Relaxed structures from a DFT study of these cases:
- an O vacancy with added S near the interface of HfO2 on Si(001)
- an O vacancy near the interface of HfO2 on Si(001)

They can include metastable forms and reference structures, such as a clean host or a free molecule. Learned potentials proposed many of the starting structures, and made any amorphous part.

A periodic cell (H4Hf39O89SSi104, charge +2), relaxed in r2SCAN:
237
Lattice="10.8885 0 0 0 10.8885 0 -0.3885 -0.5417 31.6355" pbc="T T T"
O 1.325 9.328 0.131
O 1.25 4.169 0.206
Si 7.657 8.338 0.372
Si 0.158 10.455 0.418
Si 5.364 10.669 0.407
Si 2.404 3.033 0.544
Si 0.001 5.161 0.636
Si 2.389 8.191 0.648
Si 7.452 3.15 0.699
Si 5.834 4.945 0.726
Si 1.239 1.284 1.675
Si 9.333 9.438 1.687
Si 6.554 1.298 1.801
Si 3.938 9.454 1.843
Si 9.33 3.976 1.888
Si 3.984 4.064 1.913
Si 1.157 6.717 1.945
Si 6.717 6.759 1.885
Si 8.025 -0.052 3.086
Si 2.576 -0.023 3.143
Si 10.737 2.567 3.132
Si 2.603 5.411 3.248
Si 5.299 8.091 3.201
Si 10.648 8.116 3.181
Si 5.242 2.617 3.252
Si 8.087 5.429 3.26
Si 9.373 1.263 4.518
Si 1.211 3.98 4.502
Si 6.661 4.024 4.533
Si 1.185 9.487 4.487
Si 6.683 9.48 4.498
Si 3.902 1.268 4.592
Si 3.937 6.767 4.593
Si 9.411 6.759 4.626
Si 5.317 -0.081 5.89
Si 10.729 -0.075 5.887
Si 2.55 2.648 5.905
Si 8.031 2.654 5.875
Si 5.304 5.377 5.908
Si 10.785 5.36 5.902
Si 2.547 8.134 5.886
Si 8.012 8.128 5.903
Si 6.672 1.291 7.249
Si 3.939 3.999 7.247
Si 9.396 4.013 7.238
Si 3.939 9.46 7.241
Si 1.19 1.293 7.253
Si 1.238 6.734 7.266
Si 6.666 6.756 7.251
Si 9.385 9.46 7.264
Si 2.583 -0.057 8.58
Si 8.032 -0.066 8.619
Si 5.309 2.649 8.61
Si 10.741 2.663 8.614
Si 2.602 5.357 8.611
Si 8.046 5.393 8.58
Si 5.289 8.094 8.605
Si 10.743 8.093 8.612
Si 6.686 4.043 9.932
Si 1.242 9.464 9.937
Si 3.925 1.289 9.962
Si 9.389 1.308 9.973
Si 1.232 4.006 9.977
Si 3.976 6.693 9.963
Si 9.397 6.724 9.979
Si 6.649 9.46 9.963
Si 5.281 -0.064 11.318
Si -0.096 -0.041 11.294
Si 2.587 2.645 11.349
Si 8.036 2.708 11.3
Si -0.102 5.379 11.34
Si 5.343 5.35 11.346
Si 2.591 8.057 11.254
Si 7.989 8.063 11.309
Si 9.389 9.467 12.548
Si 6.597 1.41 12.615
Si 3.955 9.353 12.617
Si 1.255 1.277 12.738
Si 3.972 3.99 12.706
Si 9.436 4.016 12.694
Si 1.283 6.744 12.687
Si 6.69 6.685 12.749
Si 8.028 0.03 13.77
Si -0.163 8.125 13.926
Si 2.611 -0.221 13.975
Si -0.091 2.692 14.099
Si 8.112 5.345 14.106
Si 2.7 5.402 14.069
Si 5.28 8.048 14.066
Si 5.276 2.668 14.163
Si 6.72 9.568 15.102
Si 9.276 1.32 15.258
Si 3.99 1.007 15.391
Si 1.207 4.198 15.432
Si 9.487 6.775 15.394
Si 1.17 9.405 15.366
Si 6.728 4.07 15.526
Si 3.97 6.751 15.598
O 2.71 1.542 16.33
Si 8.157 8.372 16.405
Si 10.397 -0.258 16.512
Si 2.028 7.639 16.641
Si 5.61 -0.076 16.729
Si 7.711 2.284 16.741
Si 0.336 5.93 16.737
Si 2.508 3.025 16.956
Si 5.448 5.453 17.02
O 9.225 9.524 17.18
O 6.691 1.067 17.279
O 7.051 7.732 17.383
S 4.487 3.559 17.536
O 10.632 0.479 17.993
H 8.39 2.806 17.958
H 2.229 8.121 18.028
O 5.052 9.887 18.017
O 0.06 5.417 18.262
O 2.107 2.727 18.518
O 5.822 5.922 18.575
Hf 5.974 8.061 19.048
Hf 9.227 10.306 19.237
Hf 0.912 1.451 19.5
O 7.685 9.113 19.466
O 3.852 7.919 19.637
O 1.682 10.396 19.563
Hf 3.662 10.018 19.716
O 10.476 2.884 19.825
O 8.713 6.289 19.831
O 8.1 0.972 19.899
O 4.504 1.033 19.974
Hf 10.188 4.924 20.012
Hf 3.899 3.071 20.082
O 5.777 3.561 20.183
O 10.127 8.847 20.244
Hf 6.951 5.125 20.455
O 3.054 4.808 20.57
O 5.412 9.614 20.72
O 10.456 0.446 20.813
O 8.524 3.925 20.775
O 6.567 7.18 20.767
Hf 6.363 0.585 20.887
O 2.114 2.07 21.068
Hf 3.154 6.777 21.21
Hf 8.469 7.916 21.171
Hf 9.179 2.095 21.423
O 0.602 5.3 21.485
Hf 0.802 9.683 21.498
O 1.45 7.745 21.629
O 2.908 10.136 21.655
O 7.549 9.982 21.929
O 7.242 1.951 22.153
O 4.049 2.947 22.324
Hf 1.808 3.809 22.408
O 6.607 5.122 22.441
O 9.145 6.275 22.388
O 4.43 7.611 22.364
O -0.191 2.855 22.581
O 5.252 0.418 22.724
Hf 3.24 0.881 22.803
O 10.083 8.71 22.758
Hf 5.677 9.042 22.853
O 3.143 5.433 23.014
Hf 0.144 6.752 23.047
O 7.453 7.989 23.24
O 0.971 -0.258 23.311
O 9.151 0.822 23.416
Hf 5.029 4.397 23.509
O 2.036 2.243 23.733
Hf 8.615 9.772 23.771
Hf 7.795 6.037 24.041
Hf 0.17 1.503 24.132
Hf 6.833 1.463 24.102
O 0.897 5.039 24.065
O 1.631 7.718 24.367
O 3.269 -0.238 24.507
O 6.312 3.31 24.506
O 6.705 10.343 24.507
O 5.727 6.003 24.628
O 9.94 6.683 24.832
O 4.937 8.621 24.788
Hf 2.646 6.004 25.022
O 3.709 4.181 25.229
O 8.564 4.485 25.198
Hf 1.636 9.584 25.329
O 5.096 1.412 25.533
O 0.267 2.881 25.571
O 8.936 9.649 25.712
O 0.705 0.416 25.827
O 8.035 1.496 25.777
Hf 10.516 4.814 25.8
O 7.651 7.122 25.808
Hf 4.772 10.337 25.923
Hf 5.673 7.31 26.18
O 3.654 6.869 26.538
Hf 4.314 2.902 26.649
O 1.408 5.678 26.57
Hf 9.418 7.787 26.605
Hf 7.731 3.304 26.783
O 0.363 8.692 26.764
O 3.057 9.546 26.806
O 5.867 4.173 26.945
O 6.22 9.251 27.062
Hf 8 -0.11 27.328
O 9.717 3.392 27.332
Hf 0.428 1.84 27.415
O 2.429 2.723 27.466
O 9.862 5.999 27.499
O 4.468 0.437 27.927
O 9.795 0.506 27.914
O 7.038 1.714 27.977
O 6.133 6.757 28.134
Hf 2.314 6.687 28.185
O 8.879 8.907 28.223
O 1.411 0.241 28.571
O 7.799 4.335 28.717
O 3.627 5.286 28.733
Hf -0.076 9.739 28.746
O 4.726 2.965 28.836
Hf 5.837 4.91 28.911
Hf 3.131 9.975 28.85
Hf 9.983 4.631 29.031
O 1.653 8.507 29.029
O 0.425 3 29.134
O 6.939 -0.412 29.206
O 1.125 5.407 29.197
O 4.383 8.464 29.197
Hf 6.379 8.504 29.231
Hf 5.651 1.192 29.336
Hf 2.388 3.665 29.273
O 7.514 7.33 30.471
O 10.186 10.246 30.542
O 4.418 -0.069 30.617
O 2.758 2.356 30.731
H 7.237 2.284 30.835
O 5.364 4.883 30.814
O 9.742 5.104 30.928
H 2.639 6.981 31.111
O 6.094 8.979 31.522

A periodic cell (H4Hf39O89SSi104, charge +2), relaxed in r2SCAN:
237
Lattice="10.8885 0 0 0 10.8885 0 -0.3885 -0.5417 31.6355" pbc="T T T"
O 1.271 9.304 0.125
O 1.208 4.143 0.225
Si 7.637 8.325 0.387
Si 0.128 10.451 0.428
Si 5.342 10.659 0.404
Si 2.376 3.021 0.547
Si 10.861 5.152 0.64
Si 2.352 8.182 0.64
Si 7.42 3.144 0.701
Si 5.804 4.939 0.734
Si 1.213 1.272 1.677
Si 9.302 9.43 1.69
Si 6.523 1.287 1.793
Si 3.901 9.448 1.829
Si 9.295 3.969 1.884
Si 3.95 4.056 1.91
Si 1.126 6.708 1.94
Si 6.685 6.75 1.891
Si 2.542 -0.035 3.139
Si 10.699 2.554 3.12
Si 7.985 10.823 3.078
Si 5.204 2.602 3.237
Si 2.563 5.397 3.236
Si 5.256 8.082 3.188
Si 10.612 8.101 3.173
Si 8.049 5.415 3.258
Si 9.329 1.25 4.498
Si 1.169 3.968 4.486
Si 6.616 4.006 4.514
Si 1.143 9.472 4.471
Si 6.638 9.468 4.483
Si 3.865 1.261 4.581
Si 9.371 6.748 4.616
Si 3.892 6.756 4.57
Si 7.981 2.635 5.849
Si 5.27 -0.096 5.873
Si 10.679 -0.092 5.862
Si 2.507 2.64 5.89
Si 10.741 5.343 5.884
Si 5.25 5.359 5.875
Si 2.499 8.114 5.86
Si 7.963 8.112 5.885
Si 1.141 1.275 7.215
Si 6.624 1.277 7.225
Si 3.887 4.002 7.232
Si 9.343 3.991 7.202
Si 1.19 6.721 7.242
Si 6.606 6.729 7.212
Si 3.886 9.439 7.21
Si 9.333 9.448 7.243
Si 2.518 -0.087 8.537
Si 7.982 5.365 8.531
Si 7.975 -0.082 8.596
Si 5.255 2.636 8.574
Si 10.684 2.635 8.567
Si 2.543 5.358 8.602
Si 5.231 8.065 8.561
Si 10.693 8.077 8.581
Si 3.86 1.265 9.893
Si 9.35 1.282 9.94
Si 1.155 3.984 9.927
Si 6.641 4.015 9.898
Si 9.325 6.703 9.912
Si 6.585 9.422 9.914
Si 1.178 9.452 9.915
Si 3.909 6.713 9.956
Si 5.204 -0.1 11.237
Si 10.727 -0.071 11.287
Si 2.493 2.59 11.267
Si 8.005 2.677 11.262
Si 5.285 5.334 11.282
Si 10.685 5.353 11.27
Si 7.947 8.047 11.253
Si 2.529 8.091 11.268
Si 6.578 1.306 12.502
Si 9.324 9.429 12.548
Si 3.889 3.937 12.56
Si 1.158 6.73 12.594
Si 3.846 9.462 12.647
Si 1.171 1.268 12.723
Si 9.383 3.989 12.676
Si 6.637 6.681 12.668
Si 7.956 -0.028 13.785
Si 5.202 2.546 13.925
Si 2.533 5.304 13.863
Si 5.246 8.096 13.938
Si 10.657 8.084 13.926
Si 8.028 5.328 14.047
Si 2.522 -0.105 14.103
Si -0.13 2.688 14.1
Si 9.211 1.302 15.239
Si 6.563 3.905 15.242
Si 3.838 6.709 15.188
Si 6.63 9.528 15.156
Si 1.337 4.048 15.441
Si 9.448 6.676 15.396
Si 1.107 9.37 15.39
Si 3.957 1.213 15.45
S 5.14 5.269 16.306
Si 8.126 8.312 16.391
Si 2.059 7.537 16.546
Si 10.294 10.58 16.526
Si 5.513 -0.045 16.746
Si 7.598 2.303 16.689
Si 0.385 5.816 16.676
Si 2.758 2.69 16.816
O 9.135 9.443 17.178
O 6.603 1.094 17.27
O 7.031 7.581 17.442
O 1.686 1.739 17.575
Si 6.929 5.844 17.63
H 8.254 2.891 17.876
H 2.467 7.911 17.921
O 10.456 0.389 18.016
O 3.653 3.303 18.035
O 4.998 9.941 18.064
O 0.089 5.441 18.235
O 5.97 6.098 19.006
Hf 0.91 1.483 19.344
Hf 5.927 8.154 19.313
Hf 9.204 10.32 19.296
O 7.674 9.103 19.47
O 1.68 10.412 19.575
O 10.465 2.926 19.706
O 3.826 8.053 19.74
Hf 3.649 10.162 19.76
O 8.111 1.019 19.907
O 8.728 6.354 19.904
Hf 4.092 3.207 19.961
Hf 10.23 4.955 19.985
O 4.579 1.116 20.057
O 5.987 3.609 20.107
O 10.164 8.873 20.26
O 3.276 4.927 20.602
Hf 7.047 5.188 20.649
O 2.152 2.433 20.672
O 10.488 0.488 20.798
O 5.419 9.687 20.785
Hf 6.42 0.64 20.934
O 8.63 3.988 20.876
O 6.599 7.366 21.083
Hf 3.169 6.838 21.28
Hf 8.564 7.964 21.277
Hf 9.243 2.141 21.41
O 0.688 5.332 21.433
Hf 0.79 9.731 21.53
O 1.46 7.804 21.682
O 2.856 10.348 21.699
O 7.666 9.981 21.935
O 7.301 2.003 22.175
Hf 1.906 3.814 22.288
O 4.12 2.95 22.362
O 9.171 6.261 22.438
O -0.098 2.854 22.526
O 4.381 7.718 22.458
O 6.64 5.112 22.579
O 10.09 8.681 22.748
O 5.401 0.4 22.794
Hf 3.443 0.897 22.92
Hf 5.815 8.985 22.868
O 3.189 5.433 23.054
Hf 0.183 6.747 23.076
O 0.834 -0.372 23.441
O 7.584 8.031 23.399
O 9.176 0.905 23.453
O 2.063 2.198 23.588
Hf 5.046 4.363 23.605
Hf 8.722 9.821 23.832
Hf 0.222 1.517 24.126
Hf 6.94 1.479 24.129
O 0.921 5.048 24.064
Hf 7.84 6.053 24.124
O 1.652 7.702 24.405
O 3.29 -0.263 24.527
O 6.83 10.369 24.55
O 6.374 3.303 24.601
O 5.743 6.015 24.687
O 5.042 8.654 24.812
O 9.97 6.699 24.869
Hf 2.67 5.991 25.044
O 8.615 4.486 25.224
O 3.733 4.148 25.281
Hf 1.632 9.579 25.356
O 5.096 1.402 25.498
O 0.339 2.893 25.563
O 8.106 1.501 25.828
Hf 10.568 4.815 25.811
O 9.015 9.649 25.762
O 0.769 0.452 25.858
O 7.681 7.087 25.915
Hf 4.813 10.338 25.948
Hf 5.694 7.32 26.221
O 3.672 6.891 26.55
O 1.446 5.661 26.601
Hf 4.36 2.864 26.704
Hf 9.453 7.78 26.655
Hf 7.761 3.315 26.8
O 0.407 8.691 26.806
O 3.097 9.562 26.821
O 5.885 4.171 26.988
O 6.258 9.271 27.104
O 9.761 3.389 27.334
Hf 8.035 -0.103 27.356
Hf 0.462 1.848 27.424
O 2.466 2.722 27.489
O 9.914 5.995 27.526
O 4.495 0.478 27.932
O 9.829 0.514 27.94
O 7.036 1.719 27.981
Hf 2.346 6.7 28.21
O 6.145 6.766 28.173
O 8.913 8.913 28.261
O 1.436 0.253 28.601
O 7.835 4.335 28.726
O 3.66 5.3 28.743
Hf -0.049 9.752 28.783
O 4.745 2.972 28.885
Hf 5.87 4.92 28.936
Hf 3.153 9.993 28.855
Hf 10.024 4.626 29.043
O 0.464 3.01 29.148
O 1.684 8.525 29.061
O 6.968 -0.397 29.246
O 1.162 5.417 29.23
O 4.398 8.471 29.202
Hf 2.424 3.676 29.287
Hf 6.391 8.518 29.256
Hf 5.68 1.2 29.369
O 7.51 7.321 30.49
O 4.414 -0.072 30.612
O 10.17 10.279 30.559
O 2.75 2.358 30.746
H 7.219 2.291 30.834
O 5.354 4.893 30.829
O 9.732 5.108 30.929
H 2.612 6.97 31.11
O 6.076 8.967 31.531

A periodic cell (H4Hf39O89SSi104, charge +2), relaxed in r2SCAN:
237
Lattice="10.8885 0 0 0 10.8885 0 -0.3885 -0.5417 31.6355" pbc="T T T"
O 1.244 9.289 0.135
O 1.171 4.102 0.241
Si 7.609 8.315 0.381
Si 0.122 10.458 0.433
Si 5.322 10.649 0.406
Si 2.38 3.024 0.529
Si 10.853 5.143 0.649
Si 7.399 3.133 0.708
Si 5.783 4.926 0.723
Si 2.329 8.173 0.652
Si 1.214 1.272 1.679
Si 9.28 9.429 1.677
Si 6.496 1.281 1.802
Si 3.877 9.445 1.839
Si 9.27 3.969 1.885
Si 3.932 4.057 1.917
Si 6.656 6.741 1.886
Si 1.107 6.699 1.956
Si 10.681 2.55 3.116
Si 7.96 10.812 3.079
Si 2.519 -0.04 3.154
Si 5.176 2.596 3.247
Si 5.229 8.07 3.194
Si 10.581 8.098 3.173
Si 2.541 5.388 3.251
Si 8.016 5.408 3.262
Si 9.306 1.245 4.497
Si 1.138 3.962 4.495
Si 6.587 4.002 4.528
Si 1.111 9.467 4.48
Si 6.61 9.461 4.489
Si 3.836 1.259 4.598
Si 3.863 6.749 4.587
Si 9.336 6.747 4.619
Si 10.646 -0.097 5.872
Si 2.471 2.637 5.905
Si 7.955 2.623 5.856
Si 10.705 5.34 5.888
Si 5.218 5.351 5.896
Si 2.466 8.11 5.873
Si 7.93 8.108 5.897
Si 5.242 10.785 5.884
Si 1.106 1.271 7.232
Si 6.594 1.268 7.239
Si 9.309 3.987 7.211
Si 6.564 6.735 7.229
Si 3.851 9.439 7.223
Si 3.85 3.992 7.254
Si 1.151 6.716 7.253
Si 9.297 9.446 7.257
Si 7.93 5.354 8.534
Si 2.483 -0.09 8.557
Si 7.939 -0.089 8.62
Si 5.211 2.61 8.594
Si 10.653 2.639 8.584
Si 2.512 5.365 8.618
Si 5.192 8.076 8.588
Si 10.651 8.069 8.596
Si 3.829 1.233 9.94
Si 1.137 3.984 9.942
Si 6.573 4.016 9.902
Si 9.264 6.692 9.913
Si 1.144 9.444 9.927
Si 9.306 1.291 9.953
Si 3.868 6.726 9.984
Si 6.541 9.43 9.957
Si 5.165 -0.118 11.333
Si 10.692 -0.073 11.281
Si 2.491 2.601 11.294
Si 7.927 2.678 11.257
Si 5.229 5.335 11.309
Si 10.639 5.351 11.252
Si 7.877 8.014 11.275
Si 2.493 8.104 11.312
Si 9.268 9.421 12.506
Si 6.508 1.363 12.572
Si 3.861 3.954 12.636
Si 9.304 4.005 12.63
Si 1.089 6.734 12.587
Si 1.164 1.259 12.703
Si 6.571 6.647 12.725
Si 3.828 9.4 12.771
Si 7.87 -0.078 13.74
Si 2.402 5.277 13.878
Si 10.606 8.12 13.902
Si 10.641 2.64 13.987
Si 5.231 2.681 14.078
Si 8.008 5.324 14.068
Si 5.177 7.946 14.122
Si 2.533 -0.038 14.151
Si 9.223 1.186 15.141
Si 6.572 9.514 15.158
Si 1.071 9.427 15.332
Si 1.054 4.03 15.363
Si 3.559 6.627 15.375
Si 9.353 6.77 15.366
Si 6.77 3.876 15.458
Si 3.948 1.328 15.553
Si 10.351 -0.274 16.482
Si 8.078 8.376 16.471
Si 0.221 5.861 16.624
Si 1.836 7.629 16.558
Si 7.773 2.15 16.653
Si 2.719 3.024 16.696
O 6.287 4.836 16.715
Si 5.537 -0.024 16.763
S 3.517 5.103 17.164
O 9.19 9.532 17.184
O 6.716 1.017 17.283
O 7.045 7.779 17.535
H 8.476 2.752 17.817
O -0.218 0.511 17.919
H 2.244 7.955 17.947
O 5.041 9.926 18.046
Si 5.467 4.644 18.129
O 2.428 2.494 18.231
O -0.038 5.424 18.169
O 5.919 5.961 19.026
Hf 6.033 8.086 19.207
Hf 9.313 10.363 19.223
Hf 1.055 1.537 19.398
O 1.768 10.458 19.505
O 3.889 7.945 19.632
O 7.726 9.239 19.559
Hf 3.729 10.077 19.723
O 10.627 2.962 19.814
O 8.173 1.012 19.885
Hf 10.179 4.986 19.948
O 8.758 6.428 19.94
O 4.708 1.121 20.013
O 10.231 8.912 20.226
Hf 4.051 3.13 20.371
O 2.701 4.62 20.532
O 8.497 3.921 20.585
O 10.556 0.522 20.74
O 5.441 9.579 20.744
Hf 7.076 5.348 20.771
Hf 6.489 0.462 20.921
O 2.221 2.08 20.989
O 6.692 7.375 21.08
O 5.18 4.657 21.16
Hf 3.208 6.674 21.159
Hf 8.631 8.072 21.291
Hf 9.224 2.131 21.366
O 0.483 5.391 21.497
Hf 0.899 9.731 21.469
O 1.557 7.759 21.605
O 2.976 10.167 21.633
O 7.646 9.958 22
O 7.255 1.968 22.104
Hf 1.698 3.855 22.314
O 4.205 2.757 22.392
O 4.424 7.549 22.358
O 9.2 6.407 22.461
O -0.21 2.919 22.561
O 7.051 5.008 22.718
O 5.329 0.293 22.762
O 10.175 8.806 22.778
Hf 3.286 0.846 22.872
O 3.128 5.396 22.935
Hf 5.756 8.916 22.854
Hf 0.217 6.823 23.064
O 1.082 -0.17 23.245
Hf 5.143 4.485 23.347
O 9.205 0.863 23.386
O 7.574 8.066 23.452
O 2.049 2.296 23.642
Hf 8.663 9.835 23.892
Hf 0.222 1.533 24.102
Hf 6.839 1.5 24.102
O 0.922 5.083 24.054
Hf 7.958 6.098 24.176
O 1.692 7.757 24.366
O 6.219 3.298 24.505
O 3.299 -0.231 24.573
O 5.794 6.057 24.582
O 6.796 10.402 24.629
O 5.011 8.63 24.776
O 10.012 6.72 24.892
Hf 2.71 6.004 24.984
O 3.768 4.241 25.136
O 8.65 4.477 25.269
Hf 1.684 9.574 25.381
O 5.123 1.393 25.543
O 0.349 2.895 25.559
O 0.71 0.411 25.784
O 8.078 1.535 25.776
Hf -0.277 4.819 25.824
O 9.012 9.633 25.804
Hf 4.844 10.325 25.938
O 7.722 7.071 25.991
Hf 5.725 7.289 26.187
Hf 4.412 2.989 26.521
O 3.716 6.875 26.508
O 1.502 5.687 26.562
Hf 9.495 7.771 26.698
Hf 7.837 3.302 26.837
O 0.435 8.698 26.808
O 3.11 9.505 26.825
O 5.977 4.198 26.946
O 6.248 9.203 27.099
Hf 8.058 -0.12 27.369
Hf 0.514 1.835 27.394
O 2.539 2.71 27.386
O 9.826 3.381 27.361
O 9.983 5.983 27.55
O 4.542 0.358 27.942
O 9.856 0.521 27.919
O 7.111 1.696 28.011
Hf 2.425 6.709 28.189
O 6.149 6.735 28.16
O 8.964 8.917 28.29
O 1.475 0.244 28.556
O 3.734 5.281 28.667
O 4.776 2.948 28.798
O 7.887 4.315 28.751
Hf -0.028 9.758 28.792
Hf 5.924 4.89 28.927
Hf 3.163 9.962 28.861
O 0.568 2.983 29.115
Hf 10.133 4.61 29.056
O 1.674 8.511 29.069
O 6.965 -0.446 29.225
Hf 2.541 3.641 29.204
O 1.259 5.386 29.202
O 4.339 8.371 29.19
Hf 6.337 8.478 29.24
Hf 5.689 1.174 29.321
O 7.463 7.295 30.484
O 4.409 -0.104 30.599
O 10.201 10.32 30.563
O 2.787 2.388 30.742
H 7.204 2.271 30.847
O 5.324 4.842 30.807
O 9.772 5.121 30.922
H 2.593 6.957 31.129
O 6.046 8.952 31.534

A periodic cell (H4Hf39O89SSi104, charge +1, net moment 1 μB), relaxed in r2SCAN:
237
Lattice="10.8885 0 0 0 10.8885 0 -0.3885 -0.5417 31.6355" pbc="T T T"
O 1.253 9.314 0.135
O 1.157 4.124 0.252
Si 7.607 8.348 0.386
Si 0.121 10.478 0.411
Si 5.319 10.675 0.401
Si 2.374 3.055 0.536
Si 10.842 5.172 0.645
Si 7.393 3.16 0.717
Si 5.782 4.957 0.72
Si 2.332 8.197 0.663
Si 1.201 1.3 1.674
Si 9.278 9.466 1.68
Si 6.482 1.312 1.809
Si 3.873 9.479 1.846
Si 9.259 4.008 1.895
Si 3.926 4.095 1.921
Si 6.646 6.775 1.89
Si 1.095 6.73 1.96
Si 7.954 -0.039 3.087
Si 10.673 2.585 3.121
Si 2.507 -0.007 3.157
Si 5.223 8.107 3.204
Si 10.573 8.133 3.181
Si 5.165 2.633 3.257
Si 2.532 5.424 3.26
Si 8.003 5.445 3.274
Si 9.294 1.288 4.511
Si 1.128 3.999 4.507
Si 6.572 4.04 4.546
Si 1.1 9.506 4.493
Si 6.602 9.5 4.501
Si 3.821 1.295 4.606
Si 3.851 6.791 4.599
Si 9.324 6.787 4.631
Si 5.23 -0.062 5.897
Si 10.635 -0.055 5.889
Si 2.458 2.672 5.92
Si 7.944 2.666 5.878
Si 5.202 5.394 5.916
Si 10.694 5.381 5.904
Si 7.92 8.15 5.914
Si 2.453 8.151 5.892
Si 9.298 4.034 7.237
Si 6.554 6.781 7.25
Si 3.838 9.482 7.243
Si 1.09 1.315 7.255
Si 6.577 1.313 7.261
Si 3.829 4.033 7.273
Si 1.135 6.76 7.276
Si 9.282 9.492 7.278
Si 2.475 -0.042 8.579
Si 7.922 -0.043 8.645
Si 5.2 2.667 8.618
Si 10.637 2.683 8.616
Si 2.485 5.398 8.644
Si 7.923 5.407 8.564
Si 5.177 8.116 8.611
Si 10.635 8.117 8.621
Si 6.57 4.069 9.935
Si 1.134 9.49 9.947
Si 3.809 1.302 9.962
Si 9.283 1.342 9.988
Si 1.101 4.034 9.994
Si 3.859 6.745 9.999
Si 9.251 6.747 9.955
Si 6.519 9.481 9.982
Si 5.15 -0.042 11.343
Si 10.685 -0.017 11.304
Si 2.476 2.664 11.341
Si 7.915 2.739 11.309
Si 10.596 5.397 11.324
Si 2.479 8.12 11.305
Si 7.851 8.068 11.311
Si 5.221 5.371 11.354
Si 9.25 9.486 12.522
Si 6.474 1.443 12.615
Si 1.101 6.759 12.625
Si 1.132 1.328 12.74
Si 3.86 3.997 12.706
Si 9.251 4.066 12.739
Si 3.806 9.448 12.718
Si 6.548 6.7 12.776
Si 7.894 0.039 13.753
Si 10.579 8.145 13.887
Si 2.457 5.361 13.961
Si 2.502 -0.046 14.102
Si 10.667 2.745 14.078
Si 5.163 8.075 14.099
Si 5.172 2.688 14.188
Si 7.912 5.369 14.207
Si 6.61 9.593 15.121
Si 9.171 1.339 15.206
Si 0.988 9.506 15.29
Si 3.585 6.823 15.405
Si 9.388 6.783 15.39
Si 1.179 4.066 15.468
Si 3.871 1.22 15.571
Si 6.561 3.998 15.658
Si 8.106 8.427 16.403
Si 10.31 -0.18 16.466
Si 1.797 7.771 16.554
Si 7.681 2.256 16.733
Si 0.286 5.909 16.658
Si 5.538 -0.03 16.764
Si 2.805 2.909 16.752
O 9.179 9.583 17.16
O 6.661 1.063 17.298
S 3.721 5.704 17.27
O 7.013 7.822 17.399
Si 5.586 4.774 17.714
O -0.204 0.504 17.939
H 8.413 2.787 17.913
H 2.198 8.19 17.921
O 5.07 9.898 18.047
O 0.018 5.46 18.197
O 2.516 2.512 18.359
O 5.284 3.497 18.678
O 6.265 5.847 18.772
Hf 6.08 8.033 19.126
Hf 9.342 10.306 19.223
Hf 1.086 1.472 19.411
O 7.774 9.132 19.508
O 1.785 10.393 19.518
O 3.971 7.877 19.635
Hf 3.753 10.002 19.727
O -0.238 2.898 19.807
O 8.179 0.94 19.87
Hf 10.207 4.921 19.935
O 8.795 6.356 19.948
O 4.65 1.036 20.07
Hf 4.004 3.135 20.228
O 10.252 8.845 20.22
O 8.506 3.853 20.547
O 2.6 4.552 20.513
O 10.572 0.458 20.746
Hf 7.059 5.271 20.656
O 5.488 9.537 20.729
Hf 6.473 0.455 20.905
O 2.214 1.992 21.03
O 6.695 7.283 20.979
O 5.034 4.893 21.052
Hf 3.324 6.573 21.135
Hf 9.243 2.075 21.342
Hf 8.625 7.997 21.259
O 0.437 5.317 21.523
Hf 0.926 9.637 21.47
O 1.595 7.673 21.581
O 2.996 10.103 21.65
O 7.66 9.926 21.958
O 7.282 1.943 22.085
O 4.256 2.789 22.289
Hf 1.697 3.808 22.299
O 4.459 7.512 22.378
O 9.196 6.36 22.47
O -0.195 2.855 22.555
O 7.017 4.962 22.636
O 5.359 0.298 22.747
Hf 3.339 0.862 22.777
O 10.175 8.739 22.754
Hf 5.758 8.908 22.838
O 3.111 5.36 22.928
Hf 0.228 6.773 23.035
O 1.053 -0.278 23.281
Hf 5.124 4.482 23.281
O 9.214 0.827 23.385
O 7.556 8.02 23.394
O 2.087 2.244 23.635
Hf 8.672 9.796 23.841
Hf 0.252 1.48 24.085
Hf 6.864 1.488 24.083
O 0.928 5.042 24.054
Hf 7.938 6.043 24.126
O 1.7 7.722 24.346
O 6.189 3.273 24.448
O 3.327 -0.237 24.515
O 5.8 6.022 24.562
O 6.807 10.375 24.587
O 5.021 8.605 24.766
O 10.019 6.68 24.875
Hf 2.708 5.98 24.964
O 3.768 4.219 25.111
O 8.642 4.443 25.249
Hf 1.704 9.569 25.309
O 5.155 1.373 25.541
O 0.336 2.861 25.535
O 0.753 0.399 25.79
O 8.079 1.52 25.77
Hf -0.28 4.796 25.799
O 9.018 9.618 25.764
O 7.729 7.054 25.941
Hf 4.846 10.308 25.904
Hf 5.738 7.266 26.158
Hf 4.423 2.974 26.482
O 3.722 6.852 26.49
O 1.503 5.657 26.55
Hf 9.508 7.755 26.649
Hf 7.848 3.284 26.836
O 0.444 8.687 26.769
O 3.118 9.501 26.791
O 5.986 4.177 26.927
O 6.264 9.191 27.076
Hf 8.064 -0.139 27.334
Hf 0.524 1.822 27.373
O 2.55 2.695 27.367
O 9.835 3.371 27.352
O 9.985 5.972 27.534
O 4.552 0.347 27.922
O 9.865 0.502 27.888
O 7.13 1.684 28.008
O 6.164 6.721 28.142
Hf 2.418 6.691 28.154
O 8.97 8.901 28.254
O 1.483 0.232 28.552
O 7.889 4.305 28.743
O 3.738 5.276 28.657
O 4.782 2.939 28.792
Hf -0.021 9.739 28.753
Hf 3.17 9.949 28.821
Hf 5.923 4.877 28.909
Hf 10.144 4.605 29.041
O 1.685 8.49 29.038
O 0.578 2.974 29.102
O 6.976 -0.458 29.207
Hf 2.549 3.63 29.183
O 1.265 5.375 29.191
O 4.365 8.381 29.188
Hf 6.357 8.471 29.214
Hf 5.695 1.16 29.298
O 7.475 7.322 30.495
O 10.204 10.304 30.531
O 4.412 -0.086 30.591
O 2.784 2.417 30.753
O 5.343 4.859 30.798
H 7.202 2.292 30.86
O 9.774 5.133 30.905
H 2.598 6.974 31.146
O 6.047 8.979 31.542
